DFT results

trigonal MoV3S5Se3 (P3m1); rVV10; magnetization M: 0.22 μB per atom
trigonal Y2CN2O2 (P-3m1), -3% biaxial strain in the (0001) plane; DFT-PBEsol; atomic volume: 13.1 Å3/atom